Simulation summary

Formula & Symmetry & System & Theory & Calculated E$_{gap}$ [eV] & experiment \\
\hline
Ga$_4$Te$_2$SeS & Pm & - & PBE0 & 2.16 & - \\
ordered Zr$_{0.4}$Ti$_{0.6}$N & I4/mmm & (001) plane strained biaxially by -0.75% & revPBE & 0.00 & - \\
Y$_3$Sc$_2$InN$_6$ & P3m1 & - & hybrid DFT (HSE06) & 1.44 & - \\
YScTa$_2$O$_8$ & P2 & - & DFT (PBE) & 4.25 & - \\
CsTlCl3 & Fm-3m & -3% biaxial strain in the (001) plane & PBE0@PBE & 1.93 & unstrained CsTlCl3 (perovskite): optical gap = 2.5 eV (approximate) \\
TaNb$_2$P$_3$ & Cm & - & DFT (PBE) & 0.00 & - \\
CaZrCSe & P3m1 & - & HSE06@PBE & 2.05 & - \\
IrPt$_3$Ge$_4$ & Pm & cell parameters taken from IrPt$_3$Si$_4$ & DFT (PBE) & 0.00 & - \\
Mo3VS7Se & Cm & at 2 GPa & DFT (LDA) & 0.00 & - \\
Ge$_2$SiC & Pmm2 & at p = 3 GPa & GFN1-xTB (tight binding) & 0.00 & - \\
BaSrZr$_2$O$_6$ & Imm2 & +2.4% strain along the [001] axis, no transverse cell relaxation & RPBE & 3.36 & - \\
ZrTiNb$_4$Si$_{12}$ & P2 & - & RPBE & 0.00 & - \\
Cd$_3$SSe$_2$ & Immm & - & TPSS & 0.00 & - \\
Ti3VO8 & Cm & +1% biaxial strain in the (001) plane, other dimensions held & DFT (PBE) & 0.17 & - \\
In$_4$C$_2$Sn & R3m & (0001) plane strained biaxially by +1.5% & rev-vdW-DF2 & 0.00 & - \\
γ-Ge$_3$N$_4$ & Fd$\bar{3}$m & - & PBE0@PBE & 4.07 & - \\